DFT-r2SCAN run on CaTiAu2Sn2 (#122) finished: volume per atom = 22.9 Å³ per atom
DFT-r2SCAN run on Na2GeS3 (#36) finished: energy of the next band above the CBM at the same k-point, relative to the CBM = 0.33 eV, minimum splitting between the top two valence bands near the VBM = 0.00 eV, lowest hole effective mass in any crystal direction = 1.07 m_0, highest hole effective mass in any crystal direction = 2.31 m_0, depth of the highest opposite-spin valence state below the valence band maximum = 0.00 eV, splitting between the top two valence bands at the VBM = 0.00 eV
Meep, on r2SCAN with the gap of HSE06 run on AlHfNbO6 (#102), gap: HSE06, wavelength: 193, period: 100, width: 30, height: 150 finished: extinction ratio of the wire grid at 193 nm = 26.2 dB, transmission of the wire grid at 193 nm = 28 %
DFT-r2SCAN run on AgCu2Sc3TeSe5 (#157), (11-22) facet finished: E_surf = 0.33 J/m²
Boltzmann equation in the hybrid HSE06 run on aluminium vanadate (#12), temperature: 300 finished: average κ_L at 300 K (HSE06, BTE) = 13.90 W/(m·K), phonon thermal conductivity κ_ph at 300 K in the direction of poorest heat conduction, calculated with HSE06 = 9.80 W/(m·K), ratio of κ_L along the most conductive direction to that along the least conductive at 300 K (Boltzmann transport, HSE06) = 1.82, average phonon linewidth-to-frequency ratio at 300 K from the Boltzmann transport equation with HSE06 = 1.56 %, wave-like tunneling fraction of κ_L at 300 K from the Boltzmann transport equation with HSE06 = 4.03 %
Meep, on r2SCAN with the gap of HSE06 run on Ba2Fe4OS5 (#26), gap: HSE06, wavelength: 193, period: 100, width: 30, height: 150 finished: extinction ratio of the wire grid at 193 nm = 47.7 dB, transmission of the wire grid at 193 nm = 27 %
DFT-r2SCAN run on Bi2Ta3S6 (#193) finished: ΔH_f = -1.02 eV atom⁻¹
DFT-r2SCAN run on Ag3Sn4SiP6 (I-42m) finished: ΔH_f = -0.07 eV atom⁻¹
r2SCANh run on Zn2MnF6 (#12) (remark: the magnetic order is undecided) finished: net spin moment = 0.00 μ_B/atom
r2SCAN+U run on Nb2VO4 (#58), (101) facet finished: E_surf = 1.81 J/m²
r2SCAN+rVV10 run on ScSbS3 (P21/m) finished: ρ = 3.42 g/cm³, cohesive energy (E_coh) = 4.46 eV atom⁻¹
r2SCAN+rVV10 run on GaTeCl (#61), (001) facet finished: valence band maximum below the vacuum level = 6.95 eV
DFT-r2SCAN run on Pd5Au2O8 (#43) finished: volume per atom = 13.2 Å³ per atom
DFT-r2SCAN run on ordered AuIn0.5Ga1.5 (#115) finished: volume per atom = 20.2 Å³ per atom
DFT-r2SCAN run on ordered SrMg2In0.5Ga1.5N4 (#10) finished: ΔH_f = -0.76 eV atom⁻¹
DFT-r2SCAN run on spinel MgRh2O4 (Fd-3m) finished: ρ = 6.26 g/cm³, energy above the convex hull of competing phases = -8 meV atom⁻¹, cohesive energy (E_coh) = 4.92 eV atom⁻¹
HSE06 with spin-orbit coupling where it matters, at 300 K run on AlGeSi3Te (#166) finished: m*_DOS,e (HSE06) = 1.86 m_0
DFT-HSE06 run on niobium oxytrifluoride (#19) finished: theoretical minimum direct band gap = 5.43 eV
Boltzmann equation in r2SCAN run on ZnGa3ON3 (#156), temperature: 300, grain: 20 finished: mean κ_lat at T = 300 K obtained by solving the phonon Boltzmann equation with r2SCAN force constants = 78.38 W/(m·K), lowest directional κ_L at 300 K (r2SCAN, phonon BTE) = 59.92 W/(m·K), κ_L anisotropy (max/min) at 300 K from the r²SCAN phonon BTE = 1.46, ⟨Γ/ω⟩ (phonon BTE, r2SCAN, 300 K) = 0.55 %, wave-like tunneling fraction of the lattice thermal conductivity at 300 K from the Boltzmann transport equation with r2SCAN = 0.12 %, mean phonon thermal conductivity κ_ph at 300 K and 20 nm grain size calculated with the r2SCAN functional = 11.5 W/(m·K)
the Bethe-Salpeter equation (on r2SCAN's bands, from G0W0's gap) run on sodium pentazolate (#15), gap: G0W0 finished: theoretical excitation energy of the lowest bright exciton (using the G0W0 quasiparticle gap) = 7.05 eV
DFT-r2SCAN run on Rb2YReN4 (Pc) finished: modulus of rigidity = 16 GPa, Young's modulus = 42 GPa
r2SCAN+U run on FeAuO2 (#166) finished: ΔH_f = -1.09 eV atom⁻¹
r2SCAN+rVV10 run on Sc2MoOs3 (P-3m1) (remark: with spin-orbit coupling) finished: energy above the convex hull of competing phases = 58 meV atom⁻¹
DFT-r2SCAN run on MgAl2GeN4 (Pmn21) finished: ρ = 3.89 g/cm³, energy above the convex hull of competing phases = 5 meV atom⁻¹, cohesive energy (E_coh) = 5.17 eV atom⁻¹